Computed values

interstitially dissolved oxygen at the asymmetric 77° boundary between (9 5̄ 4̄ 3̄) and (3̄ 8 5̄ 7̄) facing planes in hcp ruthenium, site 1 of 116, sorted from most to least stable with an ML potential, 1.09 solute atoms nm⁻² by r²SCAN + Landauer transport (remark: this method missed its lab check on pure metals' clean boundaries) -> specific resistance added to the clean boundary's 0.039 fΩ m², specific resistance 0.743 fΩ m², mean electron reflection probability (incident from the (9 -5 -4 -3) grain) 52.4 %, mean electron reflection probability (incident from the (-3 8 -5 -7) grain) 56.0 %, Landauer conductance per area 0.7294 ×10¹⁵ S/m²
carbon interstitial at the 40.5° asymmetric Σ23 grain boundary (5 1̄4 3)/(5̄ 1̄3 6) in body-centered cubic molybdenum, site 8 of 82, sorted from most to least stable with an ML potential, 0.66 solute atoms nm⁻² by PBEsol + Landauer transport (remark: the same calculation in r2SCAN missed its lab check on pure metals' clean boundaries) -> specific resistance added to the clean boundary's 0.073 fΩ m², specific resistance 0.964 fΩ m², mean electron reflection probability (incident from the (5 -14 3) grain) 55.0 %, mean electron reflection probability (incident from the (-5 -13 6) grain) 54.5 %, Landauer conductance per area 0.5681 ×10¹⁵ S/m²
P at the grain boundary of a Σ3 (112)[11̄0] symmetric tilt bicrystal of fcc Cu, on Cu sites, solute coverage 6.39 atoms/nm² by r²SCAN + Landauer transport (remark: this method missed its lab check on pure metals' clean boundaries; may not be converged) -> specific resistance added to the clean boundary's 0.522 fΩ m², specific resistance 0.627 fΩ m², mean electron reflection probability 41.4 %, Landauer conductance per area 0.6604 ×10¹⁵ S/m²